First-principles data

[PBEsol on r2SCAN+rVV10 geometries] polar o-phase (Pca21) ZrO2 (111) film with 6 layers of metal ions and vacuum on both sides, polar axis c, 1 × (OH⁻ on +P face, H⁺ on −P face) per 46 Å² cell, 2 Gd on Zr sites and 1 O vacancy per cell, dopants in the outermost cation plane on the negative side (remark: not checked against measurements; includes a lasting rearrangement of the host): solution energy relative to bixbyite Gd2O3 and monoclinic ZrO2 = -0.488 eV per Gd